First-principles data

formula & space group & functional & result \\
\hline
orthorhombic Li$_{2}$FeBr$_{4}$ & Cmmm, #65 & r²SCAN+U & one-dimensional r.m.s. amplitude of vibration of lithium atoms at 298 K 0.192 Å; one-dimensional r.m.s. amplitude of vibration of iron atoms at 298 K 0.126 Å; one-dimensional r.m.s. amplitude of vibration of bromine atoms at 298 K 0.128 Å \\
scheelite-type praseodymium arsenate & - & r2SCAN meta-GGA & one-dimensional r.m.s. amplitude of vibration of praseodymium atoms at 298 K 0.066 Å; one-dimensional r.m.s. amplitude of vibration of arsenic atoms at 298 K 0.061 Å; one-dimensional r.m.s. amplitude of vibration of oxygen atoms at 298 K 0.085 Å \\
Ni2TiAl & Fm-3m & r2SCAN meta-GGA & one-dimensional r.m.s. amplitude of vibration of nickel atoms at 298 K 0.098 Å; one-dimensional r.m.s. amplitude of vibration of titanium atoms at 298 K 0.072 Å; one-dimensional r.m.s. amplitude of vibration of aluminum atoms at 298 K 0.077 Å \\
tetragonal LiEuPS$_{4}$ & I4$_{1}$/acd, #142 & r2SCAN meta-GGA & one-dimensional r.m.s. amplitude of vibration of lithium atoms at 298 K 0.175 Å; one-dimensional r.m.s. amplitude of vibration of europium atoms at 298 K 0.122 Å; one-dimensional r.m.s. amplitude of vibration of phosphorus atoms at 298 K 0.105 Å; one-dimensional r.m.s. amplitude of vibration of sulfur atoms at 298 K 0.126 Å \\
Ba2ZnS3 & Pnma & r²SCAN+rVV10 & one-dimensional r.m.s. amplitude of vibration of barium atoms at 298 K 0.098 Å; one-dimensional r.m.s. amplitude of vibration of zinc atoms at 298 K 0.103 Å; one-dimensional r.m.s. amplitude of vibration of sulfur atoms at 298 K 0.097 Å \\
MgHfO3 & R-3 & r2SCAN meta-GGA & one-dimensional r.m.s. amplitude of vibration of magnesium atoms at 298 K 0.074 Å; one-dimensional r.m.s. amplitude of vibration of hafnium atoms at 298 K 0.059 Å; one-dimensional r.m.s. amplitude of vibration of oxygen atoms at 298 K 0.072 Å \\
tetragonal Na$_{2}$SrP$_{4}$O$_{12}$ & P4/nbm, #125 & r2SCAN meta-GGA & one-dimensional r.m.s. amplitude of vibration of sodium atoms at 298 K 0.149 Å; one-dimensional r.m.s. amplitude of vibration of strontium atoms at 298 K 0.082 Å; one-dimensional r.m.s. amplitude of vibration of phosphorus atoms at 298 K 0.077 Å; one-dimensional r.m.s. amplitude of vibration of oxygen atoms at 298 K 0.098 Å \\
LiPrO2 & P21/c & r2SCAN meta-GGA & one-dimensional r.m.s. amplitude of vibration of lithium atoms at 298 K 0.119 Å; one-dimensional r.m.s. amplitude of vibration of praseodymium atoms at 298 K 0.065 Å; one-dimensional r.m.s. amplitude of vibration of oxygen atoms at 298 K 0.080 Å \\